DFT results

Within r²SCAN + spin-orbit coupling + Boltzmann transport with a constant mean free path, tetragonal Rh2CsAs2 (I4/mmm, no. 139) (geometry optimized at the r²SCAN level) (remark: the same calculation in r2SCAN missed its lab check; so anisotropic that a polycrystal's value can lie far from the mean) is found to have an apparent carrier concentration from the magnitude of the mean Hall coefficient at 295 K of 0.772 ×10²² cm⁻³ and a μ_H(295 K) per nm of mean free path of 2.94 cm²/Vs.